Calculated properties

[r²SCAN molecular dynamics] clean (110) surface of GaSb, recoil ejection of Sb from the surface, T = 0 K, cell area A = 1.58 nm², E_recoil = 7.927 eV, outward and ⊥ surface, outermost Sb bound to 3 substrate Ga atoms, single trajectory: rise of the Sb (at 159.54 fs) = 3.52 Å, rise of the Sb (at 207.54 fs) = 4.06 Å